Formula	Functional	m*e along the lightest axis [m0]	Electron effective mass in the heaviest direction [m0]	Energy separation to the next conduction band at the CBM [eV]	Minimum CB to CB+1 separation ΔE_min around the CBM [eV]	Splitting between the spin-up and spin-down conduction band minima [eV]	Smallest principal effective mass of holes [m0]
wurtzite-derived CdGeN2	r2SCAN meta-GGA	0.16	0.17	3.03	2.95	0.00	0.82